Task: estimate the DFT-r2SCAN result for the Si-terminated fluorite CoSi2(111) / 4 atomic planes of hcp Ti(0001) / Si-terminated fluorite CoSi2(111) junction (listed from the bottom up, matched at 7:12:7 surface cells, strained by up to 1.5%, each crystal's close-packed rows turned from the last one's by 11° then 11°, the two leads aligned) (remark: an idealized interface; a layer is distorted or partly rebuilt).
Answer: interlayer spacing (between the lower CoSi2 and the Ti) 1.90 Å, minimum Si-Ti distance between the bottom CoSi₂ layer and the Ti layer 2.51 Å and minimum Co-Ti distance between the bottom CoSi₂ layer and the Ti layer 2.68 Å